HSE06 run on InGa2As3 (Cmc2_1, No. 36) finished: calculated band gap E_g = 1.1 eV